Compound & Symmetry & Case & Functional & Remark & Isotropic hyperfine interaction parameter for tantalum-181 [MHz] \\
\hline
ZrHfO$_{4}$ & Pc & complex formed by C incorporated on the O sublattice and Ta incorporated on the Hf sublattice, polar orthorhombic phase, Hf and Zr in alternate (001) planes, charge 0, spin 1/2, on the O site with 2 Hf and 1 Zr at a mean 2.11 Å, about C1 symmetry, nucleus: Ta with 1 C at 1.97 Å and 6 O at 2.04 to 2.26 Å, part of the defect, 1.97 Å from the atom with the most spin & DD-PBE0 on HSE06 geometries & transition-metal guests' couplings missed their lab check; this charge is never the stable one; much of the isotropic part may be the PAW potential's error; the PAW potential made test molecules' isotropic parts too large; the orbital term is left out, and may be large; the isotropic part lacks core polarization & -87.9 \\
monoclinic ZrO2 & P21/c & Ta on Zr's site, charge 0, spin 1/2, about C1 symmetry, nucleus: Ta with 7 O at 2.01 to 2.23 Å, part of the defect and with the most spin & PBEsol on HSE06 geometries & transition-metal guests' couplings missed their lab check; much of the isotropic part may be the PAW potential's error; the PAW potential made test molecules' isotropic parts too large; the orbital term is left out, and may be large; the isotropic part lacks core polarization & -221 \\